Calculated properties

Task: estimate the HSE06 result for a near-interface V_Si for SiO2 on polar-face 4H-SiC (model 3) (Si-face 4H-SiC (0001) with SiO2, interface 1, site 0.6 Å inside the 4H-SiC bonded to 3 C atoms and 1 O atoms) (remark: one site in one model; a metastable level; includes a wider rearrangement of the stack; this method missed its lab check).
Answer: -1/-2 trap level above the valence band edge of 4H-SiC 2.12 eV, depth of the -1/-2 charge transition level below the conduction band edge of 4H-SiC 1.02 eV, -1/-2 CTL referenced to the VBM of amorphous SiO2 4.63 eV and (-1/-2) charge transition level below the CBM of amorphous SiO2 2.84 eV

Task: estimate the HSE06 result for a C vacancy near the interface of Al2O3 on 4H-SiC(0001) (1.4 Å into the 4H-SiC from interface 1, the Si face, (0001), of 4H-SiC against Al2O3, at a site bonded to 4 Si) (remark: one site in one model; the defect moves or rebonds away from this site; this method missed its lab check).
Answer: +2/0 trap level above the valence band edge of 4H-SiC 1.96 eV, depth of the +2/0 charge transition level below the conduction band edge of 4H-SiC 1.17 eV, +2/0 CTL referenced to the VBM of amorphous Al2O3 3.55 eV and (+2/0) charge transition level below the CBM of amorphous Al2O3 1.89 eV